Calculated properties

[LAK ΔSCF on r2SCAN geometries] amorphous In-Ga-Zn oxide (In:Ga:Zn = 3:2:1), O atom (neighbours Ga at 1.97 Å (which has 4 O), Zn at 1.99 Å (4 O), In at 2.18 Å (5 O), In at 2.22 Å (6 O); 2.63 Å from the defect) at an O vacancy holding one H (charge +1; as H on metal; the missing O was bonded to 1 In, 1 Ga and 1 Zn; nearest metals Ga at 1.7 Å, In at 2.0 Å, Zn at 3.2 Å, Ga at 3.2 Å and In at 3.7 Å) (remark: not checked against measurements; a learned potential made the glass; includes a lasting rearrangement of the glass; without the cell's charged background, about 0.2 eV higher per unit of positive charge): core-electron binding energy shift ΔCEBE of O 1s from the O mean in the defect-free film = 0.40 eV
[G0W0@ωB97X-D3(BJ)//ωB97X-D3(BJ)] gaseous Ni(OH), name: hydroxonickel (remark: not checked against measurements): binding energy of occupied level 13 counted down from the HOMO, degenerate levels counted once = 28.8 eV
[HSE06 hybrid DFT] missing nitrogen atom with 2 added hydrogen atoms near the GaN(0001)/Al2O3 interface, 6.2 Å into the GaN from interface 2, the N face, (000-1), of GaN against Al2O3 (remark: one site in one model; the passivant doesn't stay bonded at the defect; this method missed its lab check): (+3/+1) charge transition level above the VBM of GaN = 0.86 eV
[transition-state theory on rev-vdW-DF2 with r2SCAN+rVV10's prefactor] one In adatom on H/Si(100)-(2×1) with H–Si–Si–H dimers (remark: the same calculation in r2SCAN+rVV10 missed its lab check on barriers): rate constant k_hop(25 °C) per path, easiest direction = 9e+06 s⁻¹, rate constant k_hop(100 °C) per path, easiest direction = 8.6e+07 s⁻¹, rate constant k_hop(250 °C) per path, easiest direction = 1.1e+09 s⁻¹, rate constant k_hop(400 °C) per path, easiest direction = 4.7e+09 s⁻¹
[r2SCAN+rVV10] zero-bias MIM junction of FE HfO2(001) (Pca2_1) with Mo(110) on both sides, 8 cation planes thick, bcc Mo strained to fit the film, abrupt single-domain model, polarization counted from cubic fluorite, with 1/2 O removed and 1/2 N added for each outermost cation at its top interface, polarized away from the top interface, planes counted from the interface that the polarization points away from (remark: not checked against measurements): DOS(E_F) of cation plane 7 = 0.0071 per eV per cation, DOS(E_F) of cation plane 8 = 0.18 per eV per cation
[LAK on r2SCAN geometries] amorphous-phase Ga2O3, O atom (bonded to 4 Ga; 3.90 Å from the defect) at an O vacancy (charge +2; the missing O was bonded to 4 Ga; nearest metals Ga at 2.1 Å, Ga at 2.2 Å, Ga at 2.3 Å, Ga at 2.5 Å and Ga at 3.4 Å) (remark: such values missed their lab check; a learned potential made the glass): ¹⁷O quadrupolar coupling constant C_Q = 3.38 MHz
[r2SCAN+rVV10//rev-vdW-DF2] HCOOH* dissociation to HCOO* + H* on CO/Rh(211) with 9.4 CO species/nm², 1.07 nm² cell (remark: the same calculation in rev-vdW-DF2 missed its lab check on clean surfaces' barriers; the slab's lower magnetic state isn't used): transition-state energy relative to the adsorbed reactant = 1.13 eV, reverse activation barrier from the separately adsorbed products = 1.08 eV, E_a,app (from the gas-phase reactant) = 0.11 eV, transition-state energy relative to that on the clean surface, both referenced to the gas phase = 0.99 eV
[RPBE on r2SCAN geometries] bare W(211), recoil ejection of W from the surface, kick along the outward normal to the W atom, which has 8 W-W bonds to the surface and is outermost, 0.98 nm² cell at 0 K (remark: the same calculation in r2SCAN missed its lab check on differences between elements' cohesive energies; the free atom's calculated spin isn't the real one's): E_removal (neutral W to infinite separation, unrelaxed) = 9.02 eV
[PBEsol on HSE06 geometries] zircon-type hafnium orthosilicate, substitutional Sc impurity at the Hf site (Sc_Hf), charge +1, spin 1, about C1 symmetry, nucleus: Sc with 8 O at 2.05 to 2.77 Å, part of the defect, 2.29 Å from the atom with the most spin (remark: transition-metal guests' couplings missed their lab check; a lower, rearranged state exists): isotropic ⁴⁵Sc hyperfine coupling constant A_iso = -4.11 MHz, (A_∥ − a_iso)/2 for the ⁴⁵Sc nucleus = -0.19 MHz
[r2SCAN with half a core hole] a-InGaZnO (In:Ga:Zn = 2:1:3), O atom (neighbours Ga at 1.88 Å (which has 5 O), Zn at 2.02 Å (5 O), In at 2.21 Å (6 O), In at 2.38 Å (4 O); 3.44 Å from the defect) at an O vacancy (charge 0; the missing O was bonded to 1 In, 1 Ga and 2 Zn; nearest metals Zn at 1.7 Å, In at 1.7 Å, Ga at 2.0 Å, Zn at 2.4 Å and Zn at 3.5 Å) (remark: such values missed their lab check; a learned potential made the glass; it may ionize in a larger cell; includes a lasting rearrangement of the glass): shift in the O K-edge absorption threshold with respect to the same atom without the defect = -0.51 eV, centre-of-gravity shift of the O K-edge absorption spectrum with respect to the same atom in the defect-free cell = -0.21 eV
[CCSD(T)//ωB97X-D3(BJ)] the gas-phase dissociative ionization e⁻ + GeCl2(NEtMe) → GeCl(NEtMe) + Cl⁺ + 2 e⁻ (remark: not checked against measurements): thermochemical reaction threshold ΔE(0 K) = 14.80 eV
[r2SCAN+rVV10] InF3(01-12), ligand transfer F* + AlCl2(CH3) → Cl* + AlFCl(CH3), which hands Cl to a top In atom (originally bonded to 6 F), 1.17 nm² cell: zero-point energy contribution to the adsorption energy prior to reaction = 0.01 eV
[G0W0@ωB97X-D3(BJ)//ωB97X-D3(BJ)] gaseous ZnMe(NEtMe), name: (ethylmethylamido)(methyl)zinc (remark: not checked against measurements): binding energy of occupied level 14 counted down from the HOMO, degenerate levels counted once = 16.6 eV, binding energy of occupied level 15 counted down from the HOMO, degenerate levels counted once = 19.4 eV, binding energy of occupied level 16 counted down from the HOMO, degenerate levels counted once = 21.2 eV, binding energy of occupied level 17 counted down from the HOMO, degenerate levels counted once = 21.8 eV, binding energy of occupied level 18 counted down from the HOMO, degenerate levels counted once = 23.9 eV, binding energy of occupied level 19 counted down from the HOMO, degenerate levels counted once = 27.0 eV
[optB88-vdW//rev-vdW-DF2] splitting of surface-bound SiH2I2 into surface-bound SiHI2 and one hydrogen adatom on the Si termination of C54-TiSi2(111) precovered with N(CH3)2 at an areal density of 3.7 nm⁻², 1.36 nm² cell (remark: the same calculation in rev-vdW-DF2 missed its lab check on clean surfaces' barriers; the layer rearranges into a higher form than its reference, and a lower one may exist): reverse activation barrier from the separately adsorbed products = 1.41 eV
[HSE06 hybrid DFT] 4H-carborundum, Mg-vacancy pair (Mg_Si–V_Si), on the quasi-cubic site of Si and the quasi-cubic site of Si, net spin 0 μB at charge 0 and 1 μB at charge -1, in a metastable form at charge -1 (remark: the same atoms are lower as another defect; the spin is unsure; may be a broken-symmetry spin state; such energies were too low in their lab check): vertical photoluminescence energy for electron capture at charge 0 = 1.14 eV, vertical electron photoionization energy of the defect in charge state -1 = 1.91 eV, vertical emission energy for radiative hole capture at charge state -1 = 1.23 eV, E_abs for hole photoemission to the valence band from q = 0 (vertical) = 2.00 eV
[r2SCAN meta-GGA] diffusion of Mn along the fcc Ir Σ5 (210)[001] symmetric tilt GB (remark: this method missed its lab check): energy penalty for substitutional occupancy by Mn relative to its most stable state there = 0.00 eV, energy of the Mn_Ir–V_Ir pair relative to the most stable Mn state there = 1.11 eV, Mn interstitial(cy) energy relative to the Mn ground-state configuration there = 1.41 eV